Crystal & Symmetry & Case & Method & Remark & Result \\
\hline
monoclinic GeSi$_{2}$ & C2/c, No. 15 & biaxially strained by -2.4% in the (001) plane & Tersoff (force field) & - & volume per atom 20 Å³ per atom \\
trigonal HfSiC$_{2}$ & P3m1, No. 156 & - & RPBE & - & calculated energy gap 0.9 eV \\
Ag5CuSn2 & Pmm2 & -1.2% uniaxial strain along [100] & PBE & - & unit-cell parameter a 4.727 Å; cell parameter along the b axis 5.948 Å; lattice parameter c 5.305 Å; ρ 9.356 g cm⁻³; mean distance to the closest neighbouring atom 2.913 Å; d$_{min}$(Sn–first shell) 2.909 Å \\
monoclinic Pb$_{4}$SSe$_{2}$Te & C2/m, No. 12 & - & PBE & - & calculated energy gap 0.4 eV \\
CuGaBr4 & P2/m & - & r2SCAN+D3(BJ) & - & electron band mass 1.13 mₑ \\
CrSnTe3 & R-3 & - & rev-vdW-DF2 & doubtful: the gap is so narrow that the bands may be crossed or inverted & calculated energy gap 0.0 eV \\
monoclinic Sb$_{4}$Se$_{3}$SI$_{4}$ & Pm, No. 6 & -1% strain applied along the [100] axis & r²SCAN & doubtful: it includes the strain energy of another functional's geometry & energy difference ΔE with respect to the unstrained lattice 2.559 meV atom⁻¹ \\
tetragonal Hf$_{2}$GeSiO$_{8}$ & I-4, No. 82 & biaxially strained by -1.2% in the (110) plane & PBEsol & - & lattice parameter c 10.28 Å; ρ 8.298 g cm⁻³; mean distance to the closest neighbouring atom 1.780 Å; d$_{min}$(Ge–first shell) 1.765 Å; maximum distance from Ge to its first-shell neighbors 1.769 Å; relative change in the (110) interplanar spacing 1.050 % \\
hexagonal LiBaBi & P-6m2, No. 187 & - & PBE0 & - & calculated energy gap 1.5 eV \\
Al3As2Sb & P3m1 & - & revPBE+D3(BJ) & - & speed of sound (shear waves, polycrystal) 3.059 km s⁻¹; θ$_{D}$ from elastic constants 350.5 K \\
hexagonal WSeS & P-6m2, No. 187 & - & PBE+D3(BJ) & - & frequency of the lowest Γ-point optical mode (negative values denote imaginary frequencies) 19.32 cm⁻¹ \\
tetragonal IrAl$_{2}$ & P4/mmm, No. 123 & +0.5% strain applied along the [110] axis & LDA & - & density of electronic states g(E) within roughly 0.2 eV on either side of the Fermi level 0.313 states/eV per atom; mean Fermi velocity ⟨v$_{F}$⟩ 8.661 10⁵ m/s \\
HfSSe & - & sheet, +2.25% biaxial strain in its plane & PBE & - & reciprocal of the direction-averaged inverse hole effective mass 0.222 mₑ; energy difference ΔE with respect to the unstrained lattice 9.431 meV atom⁻¹; mean in-plane stress (σ$_{xx}$ + σ$_{yy}$)/2 (negative in compression) 1.832 N/m \\
PdS2 & Pbca & - & PBE+D3(BJ) & - & maximum distance from S to its first-shell neighbors 2.346 Å \\
trigonal PbSi$_{3}$C$_{2}$Ge$_{2}$ & P3m1, No. 156 & - & PET-OMat-S (machine-learned potential) & doubtful: it includes the strain energy of another functional's geometry & formation energy from the elements 0.2 eV per atom \\
Ag6GeWS8 & Pm & - & LDA+U & - & calculated energy gap 0.7 eV \\